We ran r2SCAN shifted to the HSE06 gap on PbGe4O9 (space group P321) and found that its long-wavelength index of refraction is 1.88, its high-frequency dielectric constant is 3.53, its real refractive index (589 nm) is 1.91, its Δn(λ → ∞) is 0.031, its Δn at 589 nm is 0.035 and its reciprocal dispersive power is 38. In experiments on PbGe4O9 (otjisumeite), the refractive index is 1.943 (single crystal, at 589 nm, greatest principal value).